First-principles data

| formula | space group | system | functional | remark | result | experiment |
|---|---|---|---|---|---|---|
| Pt3Pd | Pm-3m | - | PBEsol | doubtful | mean magnitude of the group velocity on the Fermi surface 2.931 10⁵ m/s | - |
| Ba2MgAu | P3m1 | - | LDA | doubtful | mean magnitude of the group velocity on the Fermi surface 2.298 10⁵ m/s | - |
| Ti3Sn | Pm-3m | - | vdW-DF-cx | doubtful | mean magnitude of the group velocity on the Fermi surface 1.898 10⁵ m/s | - |
| CaZrCu2 | P4/mmm | - | AM05 | doubtful | mean magnitude of the group velocity on the Fermi surface 2.908 10⁵ m/s | - |
| bcc V | - | +1.5% uniaxial strain along [111] | r2SCAN+rVV10 | - | mean magnitude of the group velocity on the Fermi surface 4.110 10⁵ m/s; ħω_p (directional average) 8.226 eV; ab-plane unscreened plasma frequency 8.187 eV; ω_p ∥ c 8.302 eV; mean ρ_0 × λ over crystal directions 3.507 10⁻¹⁶ Ω m²; basal-plane ρλ 3.563 10⁻¹⁶ Ω m² | unstrained V (Im-3m): plasma energy = 4.92 eV (from infrared Drude fit, optical), plasma energy = 5.29 eV (from infrared Drude fit, optical) |
| CaY2Ru | P4/mmm | - | optB88-vdW | doubtful | mean magnitude of the group velocity on the Fermi surface 2.500 10⁵ m/s | - |
| NiAl3 | Pmmm | - | optB88-vdW | doubtful | mean magnitude of the group velocity on the Fermi surface 7.179 10⁵ m/s | - |
| ordered SrGa0.5Al0.5 | R3m | - | r2SCAN+D3(BJ) | doubtful | mean magnitude of the group velocity on the Fermi surface 3.074 10⁵ m/s | - |